DFT results

Q: What does B3LYP-D4/C-PCM give for the second transition state in the aqueous cleavage of the Mo-O bond of MoO2(OH)-OMoO2OH (a cluster model of MoO3) by NH2OH (by its O) (3 further explicit waters, etchant at 1 mol/L, a path on which the metal first binds the new group; at this point: Mo-O breaks)?
A: The Mo–O(leaving group) distance is 3.098 Å and the absolute value of the imaginary frequency is 47 1/cm.

Q: What does B3LYP-D4/C-PCM give for the intermediate (IM) on the aqueous-phase pathway for Mo–O bond breaking by HF in the MoO2(OH)-OMoO2OH cluster model of MoO3 (1 further explicit water, etchant at 1 mol/L, a path on which the metal first binds the new group; at this point: with the bond whole and a new group other than water on the metal)?
A: The Mo–O(leaving group) distance is 1.944 Å, the new-bond length d(Mo–F) is 1.914 Å and the entering group–reaction centre–leaving group bond angle is 151 degrees.

Q: What does B3LYP-D4/C-PCM give for the first TS on the Mo–O cleavage pathway for F⁻ attack on the MoO3 model cluster MoO2(OH)-OMoO2OH in aqueous solution (6 further explicit waters, etchant at 1 mol/L, a path on which the metal first binds the new group; at this point: Mo-F forms and H transfer)?
A: The Mo–O(leaving group) distance is 1.875 Å, the absolute value of the imaginary frequency is 370 1/cm, the r(Mo–F, forming) is 2.444 Å and the ∠(forming bond, bond to LG) is 76 degrees.

Task: estimate the ωB97X-D3(BJ) result for the transition state of the gas-phase ligand exchange MoO2(acac)2 + SiH2I2 → MoO2(acac)I + SiH2IOC(CH3)(CHC(CH3)(O)) (singlet path; acac: acetylacetonate).
Answer: breaking molybdenum–oxygen bond distance 1.99 Å, Mayer bond index of the breaking Mo···O bond 0.57, breaking silicon–iodine bond distance 2.77 Å, Mayer bond index of the breaking Si···I bond 0.66, length of the developing molybdenum–iodine bond 3.94 Å and Mayer bond order of the incipient Mo···I bond 0.11